Calculated properties

Compound, Symmetry, Case, expt., Theory, Remark, Result
In2GaAlS6, No. 187, -, -, LDA, -, enthalpy of formation -0.73 eV per atom
InF3, No. 150, -, InF3 (R-3c): formation enthalpy = -1189.9 kJ/mol (298 K), LAK, doubtful: it includes the strain energy of another functional's geometry, enthalpy of formation -2.96 eV per atom
LiNbSO, No. 44, -, -, r2SCAN+rVV10, doubtful: it includes the strain energy of another functional's geometry, enthalpy of formation -1.82 eV per atom
WMoN2, No. 51, +2% uniaxial strain along [010], -, PBE, -, volume per atom 10.3 Å³/atom
PrB6, No. 221, -, -, r2SCAN, not the ground state, net magnetic moment μ 0.35 μB per atom
InAl5N6, P3m1, -, -, HSE06@PBE, -, calculated VBM–CBM gap 2.77 eV
Hf2TiNb2N5, No. 160, -, -, PBEsol, doubtful, electronic DOS in a window of about ±0.2 eV centered on the Fermi energy 0.354 states/eV per atom
HfMoS4, No. 12, -, -, rev-vdW-DF2, -, "crystallographic density Dx 5.750 g/cm³; nearest-neighbor distance averaged over all atoms 2.461 angstrom; unit-cell edge length a 12.98 angstrom; lattice constant b 3.390 angstrom; unit-cell parameter c 5.903 angstrom; ∠(a, c) of the conventional cell 116.4 degrees"
zinc-blende SiGe, F-43m, +1.8% shear strain between [110] and [001], -, TPSS, -, strain energy 1.521 meV/atom; shear stress τ 1.239 GPa
MgZn, P63/mmc, +2% biaxial strain in the (0001) plane, -, r2SCAN, -, electronic DOS in a window of about ±0.4 eV centered on the Fermi energy 0.278 states/eV per atom
EuNi2As2, No. 139, -, -, PW91, -, net magnetic moment μ 1.36 μB per atom
Pt2LaZn, No. 123, -, -, PET-OMAD-S (machine-learned potential), without LO-TO splitting, highest optical phonon frequency at Γ 157 cm-1
HfTi3Si4, No. 47, +4.5% shear strain between [001] and [100], -, PBEsol, -, nearest-neighbor distance averaged over all atoms 2.569 angstrom; shortest Si–X distance (X in the first shell) 2.535 angstrom; largest Si–ligand distance in the first coordination shell 2.895 angstrom
HfTi2TaSi8, No. 6, at 8 GPa, -, LDA, -, electronic DOS in a window of about ±0.4 eV centered on the Fermi energy 0.352 states/eV per atom
PtPdSe4, No. 14, -, -, HSE06@PBE, -, calculated VBM–CBM gap 0.75 eV
TaSe2, -, "free-standing 2D crystal, +0.75% uniaxial strain along a shortest lattice vector", -, r2SCAN, -, electronic DOS in a window of about ±0.2 eV centered on the Fermi energy 0.770 states/eV per atom; strain energy 0.573 meV/atom; uniaxial membrane stress (negative in compression) 0.693 N/m
Sr2NI, R-3m, -, -, PBEsol, -, lowest optical phonon frequency at Γ (imaginary shown as negative) 65.93 cm-1
C40 CrSi2, -, -, smallest direct gap = 0.67 eV (optical absorption), B3LYP, -, "calculated direct gap Eg,dir 1.828 eV"
fluorite-type LuH2, Fm-3m, +1.5% biaxial strain in the (110) plane, -, r2SCAN, -, lowest optical phonon frequency at Γ (imaginary shown as negative) 921.6 cm-1
Cr3Fe3Ni2C2, No. 115, +1.6% uniaxial strain along [110], -, PBEsol, doubtful, volume per atom 10.4 Å³/atom
Mg3CdO4, No. 221, "-1.5% biaxial strain in the (111) plane, other dimensions held", -, AM05, doubtful, hole eff. mass (directional harmonic avg.) 0.708 m_0
TaNbCN, No. 6, -1.5% uniaxial strain along [100], -, PBEsol, -, volume per atom 13.2 Å³/atom
HfZrTi2O8, No. 35, -, -, AM05, -, calculated VBM–CBM gap 2.32 eV
InSbSeTe2, -, sheet, -, HSE03, -, "calculated direct gap Eg,dir 1.025 eV"
HfZrTiN3, No. 156, -, -, PET-MAD-S 1.6 (machine-learned potential), without LO-TO splitting, highest optical phonon frequency at Γ 537 cm-1
NaBiF2Br2, No. 99, +2% biaxial strain in the (001) plane, -, HSE06, -, "calculated direct gap Eg,dir 2.618 eV"
Na3CuI4, R-3m, at 1 GPa, -, PBEsol+U, -, calculated VBM–CBM gap 2.82 eV
Pt2CuPb, No. 225, -, -, WC, -, electronic DOS in a window of about ±0.2 eV centered on the Fermi energy 0.545 states/eV per atom; mean magnitude of the group velocity on the Fermi surface 6.890 10⁵ m/s
Mg3ZnO4, R-3m, at 6 GPa, -, SevenNet-l3i5 (machine-learned potential), -, volume per atom 9.4 Å³/atom
Bi2Se2ICl, No. 31, -, -, r2SCAN+D3(BJ), -, electron band mass 0.35 m_0
Cd2Zn2S3Se, No. 156, +2.4% uniaxial strain along [1-100], -, PBE+D3(BJ), -, "hole eff. mass (directional harmonic avg.) 0.406 m_0; strain energy 2.132 meV/atom; uniaxial stress (+ tensile, − compressive) 1.239 GPa"
GaAl2, No. 139, at 4 GPa, -, revPBE, -, volume per atom 16.3 Å³/atom